Simulation summary

1. YZnIn in C2/m: PET-MAD-S 1.6 (machine-learned potential) volume 22 Å³ per atom
2. RhAlCu2 in Pmm2: SevenNet-0 (machine-learned potential) volume 13 Å³ per atom
3. Fe6Ga2N in P4/mmm, +0.8% (001) biaxial strain: r2SCAN meta-GGA calculated band gap 0.0 eV
4. In6P4AsSb in P3m1, -1% (0001) biaxial strain: DFT (PBEsol) calculated band gap 0.0 eV
5. NdHgPO in R-3m: BEEF-vdW net moment 0.8 μB per atom
6. CaSnTe2 in P4/mmm: DFT-LDA volume 30 Å³ per atom
7. Ga2TeSe in P-6m2, P-6m2 ordered phase, 0% dissimilar pairs: r²SCANh (remark: doubtful: it includes the strain energy of another functional's geometry) energy relative to the P-6m2 order with 33% unlike pairs 0.473 meV/atom
8. RuCu3Al3 in R3m, +2% strain applied along the [11-20] axis: HSE06 hybrid DFT volume 14 Å³ per atom
9. Ge7S6Se in R-3: r2SCAN meta-GGA density 4.466 g/cm³, mean distance to the nearest neighbour 2.542 Å, lattice constant a 10.24 Å, lattice constant c 9.568 Å, mean distance from the Ge site to its 6 nearest neighbours 2.751 Å
10. Cs2Rb2HgSb2 in R-3m: DFT-LDA elastic Debye temperature 100.5 K
11. MgSiCl6 in R-3: DFT-LDA mean electron mass 0.61 electron masses
12. BaZrPd2Sb2 in P-3m1, +3% biaxial strain in the (0001) plane: MS-PBEl volume 26 Å³ per atom
13. Zr3AlN in Cmcm, -0.8% (010) biaxial strain: HSE06 hybrid DFT volume 17 Å³ per atom
14. LuBiC3N6 in R3, -1% (0001) biaxial strain: DFT (PBEsol) mean electron mass 1.15 electron masses
15. MgCdZn2Se4 in I-42m: DFT (PBEsol) lattice constant a 5.791 Å, lattice constant c 11.78 Å, density 4.904 g/cm³, mean distance to the nearest neighbour 2.491 Å
16. NpCo2 in R-3m: DFT (PBEsol) density of states within about 0.4 eV of the Fermi level 2.068 states/eV per atom, largest spin moment on one atom 2.026 μB [measured: NpCo2 (Laves phase, Fd-3m): ordered moment 0.5 μB (polycrystal, for Np, 5 K, field-induced ferromagnetic state above 25 kOe, neutron diffraction)]